Calculated properties

Calculations on non-crystalline Ge40As25S35 (at.%) with r²SCAN with HSE06's shift (remark: a learned potential made the glass) yield a refractive index at 1550 nm of 3.589.

With r²SCAN with HSE06's shift, we obtain for non-crystalline Ge34Te29S37 (at.%) (remark: a learned potential made the glass) a refractive index at 1550 nm of 2.864.

Calculations on non-crystalline As19Te14Se67 (at.%) with r²SCAN with HSE06's shift (remark: a learned potential made the glass) yield a refractive index at 1550 nm of 3.100.

Calculations on non-crystalline Sb8Te82Se10 (at.%) with r²SCAN with HSE06's shift (remark: a learned potential made the glass) yield a refractive index at 1550 nm of 4.848.

Calculations on amorphous Ge41S30Te24Se5 with r²SCAN with HSE06's shift (remark: a learned potential made the glass) yield a refractive index at 1550 nm of 3.290.

Calculations on non-crystalline In9Ge23Sb5Se63 (at.%) with r²SCAN with HSE06's shift (remark: a learned potential made the glass) yield a refractive index at 1550 nm of 2.682.

With r²SCAN with HSE06's shift, we obtain for non-crystalline Sn5Ge26As19Te50 (at.%) (remark: a learned potential made the glass) a refractive index at 1550 nm of 4.487.

Calculations on non-crystalline Ge48Te37S15 (at.%) with r²SCAN with HSE06's shift (remark: a learned potential made the glass) yield a refractive index at 1550 nm of 4.451.

Calculations on non-crystalline Ge43Sb25Se32 (at.%) with r²SCAN with HSE06's shift (remark: a learned potential made the glass) yield a refractive index at 1550 nm of 4.442.

With r²SCAN with HSE06's shift, we obtain for non-crystalline Ga16Se84 (at.%) (remark: a learned potential made the glass) a refractive index at 1550 nm of 2.740.

With r²SCAN with HSE06's shift, we obtain for non-crystalline Ge27As25Te29Se19 (at.%) (remark: a learned potential made the glass) a refractive index at 1550 nm of 3.915.

Calculations on amorphous As32Ge32Te36 with r²SCAN with HSE06's shift (remark: a learned potential made the glass) yield a refractive index at 1550 nm of 4.581.

Calculations on non-crystalline Ge38As23Te39 (at.%) with r²SCAN with HSE06's shift (remark: a learned potential made the glass) yield a refractive index at 1550 nm of 4.608.

With r²SCAN with HSE06's shift, we obtain for non-crystalline Ge5Sb33Te62 (at.%) (remark: a learned potential made the glass) a refractive index at 1550 nm of 4.920.

Calculations on non-crystalline Ge49Si8Te29Se14 (at.%) with r²SCAN with HSE06's shift (remark: a learned potential made the glass) yield a refractive index at 1550 nm of 4.073.

Calculations on non-crystalline Ge22Te5Se66S7 (at.%) with r²SCAN with HSE06's shift (remark: a learned potential made the glass) yield a refractive index at 1550 nm of 2.508.